Calculated properties

When monoclinic Ca2LuSbO6 [C2/m, #12] is calculated with DFT (r2SCAN) (remark: doubtful), the hole mass (harmonic mean over directions) is 1.635 m_e.

We ran DFT (PBEsol) on trigonal ScAgSe2 [P-3m1, #164] (+0.75% biaxial strain in the (10-10) plane) and found that its hole mass (harmonic mean over directions) is 0.239 m_e, its energy relative to the unstrained cell is 0.757 meV/atom and its mean in-plane stress, positive in tension is 0.870 GPa.

When C5H13Cl3N2Cd [P21] (on the lattice of C5H13Cl3N2Zn) is calculated with DFT (LDA), the hole mass (harmonic mean over directions) is 2.807 m_e.

When orthorhombic Cu2SiSe3 [Cmc2_1, #36] is calculated with WC, the hole mass (harmonic mean over directions) is 0.632 m_e.

When monoclinic H6InGaN2F6 [Cm, #8] is calculated with DFT (LDA) (remark: doubtful), the hole mass (harmonic mean over directions) is 4.563 m_e.

We ran r2SCAN+rVV10 on triclinic C10H10O4Se2 [P-1, #2] (on the lattice of C10H10O4S2) and found that its hole mass (harmonic mean over directions) is 1.273 m_e.

When monoclinic Mg4HgPbSe4Te2 [Cm, #8] (+1.5% biaxial strain in the (010) plane) is calculated with DFT (r2SCAN), the hole mass (harmonic mean over directions) is 0.879 m_e, the energy relative to the unstrained cell is 1.932 meV/atom and the mean in-plane stress, positive in tension is 0.697 GPa.

We ran BEEF-vdW on rhombohedral Na2LiAu3C6 [R32, #155] and found that its hole mass (harmonic mean over directions) is 0.953 m_e and its median energy of the optical transitions is 5.057 eV.

When orthorhombic LiMgFeO3 [Imm2, #44] (+0.75% uniaxial strain along [001]) is calculated with DFT (r2SCAN) (remark: doubtful), the hole mass (harmonic mean over directions) is 1.495 m_e.

When monoclinic Y2ZnPtO6 [C2/m, #12] is calculated with TASK, the hole mass (harmonic mean over directions) is 1.607 m_e.

When orthorhombic LiSb3O4Br2 [Amm2, #38] is calculated with r2SCAN+D4+SOC, the hole mass (harmonic mean over directions) is 0.834 m_e.

We ran r2SCAN+D3(BJ) on monoclinic CAsF5N2OSe2 [P2_1/c, #14] (on the lattice of CAsF5N2OS2) (remark: doubtful) and found that its hole mass (harmonic mean over directions) is 4.733 m_e.